DFT results

Q: What does r2SCANh give for Sr2SiS4 (P21)?
A: The magnetic moment per atom is 0.0 μ_B/atom.

Q: What does DFT-r2SCAN give for SrRu2S5 (Cmc21)?
A: The magnetic moment per atom is 0.0 μ_B/atom.

Q: What does DFT-r2SCAN give for LiMg7Fe8Ge8 (P4mm)?
A: The magnetic moment per atom is 0.8 μ_B/atom.

Q: What does DFT-HSE06 give for Co3AuO6 (C2/m)?
A: The magnetic moment per atom is 0.0 μ_B/atom.

Task: estimate the DFT-r2SCAN result for orthorhombic calcium zinc cobalt telluride CaZn₂CoTe₄ (Pnma, orthorhombic).
Answer: magnetic moment per atom 0.0 μ_B/atom

Q: What does HSE06+D3 give for monoclinic bismuth cobalt tin oxide Bi₂CoSnO₆ (P2₁/c, monoclinic)?
A: The magnetic moment per atom is 0.0 μ_B/atom.

Task: estimate the r2SCAN+rVV10 result for triclinic bismuth indium telluride BiIn₃Te₆ (P1̄, triclinic).
Answer: magnetic moment per atom 0.0 μ_B/atom

Task: estimate the DFT-r2SCAN result for monoclinic CoCuFeN₄NiSr₂ (P2, monoclinic).
Answer: magnetic moment per atom 0.1 μ_B/atom

Task: estimate the DFT-r2SCAN result for triclinic lanthanum copper indium oxide LaCu₂InO₅ (P1̄, triclinic).
Answer: magnetic moment per atom 0.0 μ_B/atom

Task: estimate the DFT-r2SCAN result for K8SrCaW4ReO20(AsO4) (P1).
Answer: magnetic moment per atom 0.0 μ_B/atom

Task: estimate the r2SCAN+rVV10 result for monoclinic SbScSe₂ (P2₁/m, monoclinic).
Answer: magnetic moment per atom 0.0 μ_B/atom

Task: estimate the HSEsol result for Fr2CuAlF6 (C2/m).
Answer: magnetic moment per atom 0.0 μ_B/atom

Q: What does r2SCAN+rVV10 give for GaSnTaO6 (Pna21)?
A: The magnetic moment per atom is 0.0 μ_B/atom.

Q: What does r2SCAN+rVV10 give for monoclinic AsCs₅I₃K (P2₁/c, monoclinic)?
A: The magnetic moment per atom is 0.0 μ_B/atom.

Q: What does DFT-r2SCAN give for tetragonal manganese gallium silicide MnGaSi (P4/nmm, tetragonal)?
A: The magnetic moment per atom is 0.0 μ_B/atom.

Task: estimate the DFT-HSE06 result for tetragonal tungsten bronze K₂Nb₅O₁₅Tb (remark: 4f moments left out).
Answer: magnetic moment per atom 0.0 μ_B/atom